Formula, Case, Theory, Remark, C_Q (e²qQ/h) of ¹⁷O [MHz]
amorphous InGaZnO4 of low density (5.53 g/cm³), "O atom (bonded to 2 Ga and 2 Zn at 1.86 to 2.24 Å), defect-free, quenched sample 6", LAK on r²SCAN geometries, such values missed their lab check; a learned potential made the glass, -1.99